DFT results

Formula, Symmetry, System, Functional, Remark, Result
Zr3N, P6322, on the lattice of Ti3N, WC, -, density of states within about 0.2 eV of the Fermi level 1.005 states/eV per atom
Ru2RhAl3, P4/mmm, -, r2SCAN+rVV10, -, density of states within about 0.2 eV of the Fermi level 0.577 states/eV per atom
HfNi2Si2, I4/mmm, -, sX-LDA, -, density of states within about 0.2 eV of the Fermi level 0.317 states/eV per atom
HfTi2GeO8, Cmmm, -, MACE-MPA-0 (machine-learned potential), -, shear modulus (Hill average) 104.0 GPa; Young's modulus (Hill average) 265.5 GPa; Poisson's ratio (Hill average) 0.276; longitudinal speed of sound in a polycrystal 7.477 km/s; transverse speed of sound in a polycrystal 4.158 km/s; elastic Debye temperature 621.4 K
Sr9Te2SeC9, P-62m, on the lattice of Ca9Te2SeC9, SCAN+rVV10, -, calculated smallest direct gap 1.548 eV
PuRu2Si2, Fmmm, +1.2% biaxial strain in the (001) plane, PET-OMat-S (machine-learned potential), not the ground state, "energy relative to the unstrained cell 3.848 meV/atom; mean in-plane stress, positive in tension 3.002 GPa"
MnAu9Pt2, P4/mmm, -, PBEsol, -, formation energy 0.01 eV per atom
Fe2S3N, C2/m, C2/m order with 0% unlike pairs, PET-OMat-S (machine-learned potential), -, volume 12.8 Å³ per atom
ReFe2Si3, Cmmm, -, LDA, -, volume 13.7 Å³ per atom
Zn3SeTe2, C222, -1.5% biaxial strain in the (001) plane, r2SCAN, -, "hole mass (harmonic mean over directions) 0.317 m_e; energy relative to the unstrained cell 3.511 meV/atom; mean in-plane stress, positive in tension -1.556 GPa"
Ge3Si, P21/m, -2% biaxial strain in the (001) plane, LDA, -, lowest optical phonon at the zone centre (negative if imaginary) 49.72 cm⁻¹
Y2Fe2In, Cmmm, +1.6% biaxial strain in the (010) plane, r2SCAN+rVV10, -, "density of states within about 0.2 eV of the Fermi level 0.785 states/eV per atom; energy relative to the unstrained cell 4.714 meV/atom; mean in-plane stress, positive in tension 2.294 GPa"